DFT results

Al6IrO12 [R-3] by DFT (r2SCAN) => shear modulus 120 GPa, Young's modulus 309 GPa
NbMnCo4 [F-43m] by DFT (r2SCAN) => net moment 1.55 μB/atom
BaTeS3 [Pnma] by r2SCAN+rVV10 => volume 28.2 Å³/atom
LaLuO3 [Pnma] by hybrid DFT (HSE06) => theoretical band gap 6.36 eV; vs measured: optical gap = 5.6 eV (perovskite)